Simulation summary

Formula & Symmetry & Case & Theory & DOS near E$_F$ (about ±0.4 eV) [states/eV per atom] \\
\hline
Ti$_4$C$_3$ & R$\bar{3}$m & titanium-site cadmium (site 2 of 2), 1/16 substitution & optB88-vdW & 0.576 \\